Computed values

bixbyite In2O3, Mo atom occupying an In lattice site neighboring a missing In atom, charge +1, spin 1/2, on the In site with 6 O at a mean 2.18 Å and the In site with 6 O at a mean 2.19 Å, about C1 symmetry, nucleus: In with 6 O at 2.07 to 2.30 Å, 2.3 Å from the atom with the most spin
functional: r2SCAN on HSE06 geometries
remark: this charge is never the stable one; the isotropic part lacks core polarization
isotropic hyperfine coupling constant a_iso for ¹¹⁵In: -167 MHz
axial hyperfine parameter b for indium-115 (with A∥ = a + 2b): -2.39 MHz